monoclinic Bi₂Sb₂S₂TeSe₃ (#8) / LDA (remark: doubtful: it includes the strain energy of another functional's geometry) / BiSbSTe₂–BiSbSSe₂ mixing energy (Cm endmembers as reference) -5.065 meV per atom
monoclinic Bi₂Sb₂S₂Te₃Se (#8) / HSE06+D3(BJ) (remark: doubtful: it includes the strain energy of another functional's geometry) / BiSbSTe₂–BiSbSSe₂ mixing energy (Cm endmembers as reference) 15.67 meV per atom